DFT results

LDA gives O<sub>3</sub>Sr<sub>2</sub>Zn (space group Immm) a lowest q = 0 optical phonon frequency ν<sub>opt</sub> (minus sign if imaginary) of -34.15 cm^-1.
rSCAN gives CaSe<sub>2</sub>Y (space group P4/mmm) (remark: doubtful: it includes the strain energy of another functional's geometry) a ΔH<sub>f</sub> of -2.15 eV atom⁻¹.
r²SCAN gives Al<sub>2</sub>NbNi (space group Pmmn) (using the NbNiCu<sub>2</sub> cell parameters) a D(E) averaged from about 0.2 eV below to about 0.2 eV above E<sub>F</sub> of 0.598 states/eV per atom.
DD-r2SCANH predicts that AlIn<sub>2</sub>N<sub>5</sub>Sc<sub>2</sub> (space group R3m) has a calculated band-gap energy of 3.12 eV.
HSE06 predicts that BaLaNi<sub>2</sub>P<sub>2</sub> (space group P-3m1) has an incompressibility of 90 GPa.
r2SCAN+D3(BJ) predicts that AlInSe<sub>3</sub> (space group C2/m) (at 1.5 GPa) has a lattice parameter a of 13.03 Å, a b-axis lattice constant of 3.833 Å, a c lattice constant of 10.17 Å, a density of 4.969 g/cm^3, a mean distance to the closest neighbouring atom of 2.432 Å and a shortest Se–X distance (X in the first shell) of 2.328 Å.
r²SCAN gives MgRhY<sub>2</sub> (space group P4/mmm) (remark: doubtful) an average electron speed at the Fermi level of 3.840 10⁵ m/s.
PBEsol predicts that Pd<sub>2</sub>Si<sub>2</sub>Zr (space group I4/mmm) has a calculated band-gap energy of 0.00 eV.
rVV10 predicts that CdSnO3 (space group C2/m) (remark: doubtful) has a harmonic mean of the directional hole effective masses of 2.806 m₀.
PBEsol predicts that ZrNbMoN3 (space group P-3m1) has an average volume per atom of 10.6 A^3/atom.
MEAM (force field) predicts that L10 CoPt (uniaxial strain ε = +1.2% along [110]) (remark: without LO-TO splitting) has a highest Γ-point phonon frequency of 222 cm^-1.
HISS gives AsAu<sub>2</sub>Ca<sub>4</sub>P (space group P2/m) an average volume per atom of 28.0 A^3/atom.
r²SCAN gives Br<sub>4</sub>Cl<sub>2</sub>PtTl<sub>2</sub> (space group I4/mmm) a CBM effective mass of 0.51 m₀.
LDA gives C<sub>2</sub>NaS<sub>2</sub> (space group C2/m) an average volume per atom of 17.9 A^3/atom.
optB86b-vdW gives IrO<sub>4</sub>Tl<sub>4</sub> (space group C2/m) a magnetic moment per atom of 0.29 μB per atom.
BLYP predicts that AuF<sub>6</sub>Sb (space group R-3) (remark: without LO-TO splitting) has a highest Γ-point phonon frequency of 523 cm^-1.